Computed values

- amorphous InGaZnO4, Ga atom (bonded to 4 O; 3.63 Å from the defect) at interstitial H (charge +1; as a hydroxyl; nearest metals Ga at 2.6 Å, In at 2.6 Å, Zn at 2.6 Å, Zn at 2.9 Å and Ga at 3.2 Å): HSE06 on r2SCAN geometries (remark: such values missed their lab check; a learned potential made the glass; includes a lasting rearrangement of the glass) ⁷¹Ga NMR quadrupolar coupling parameter C_Q -12.2 MHz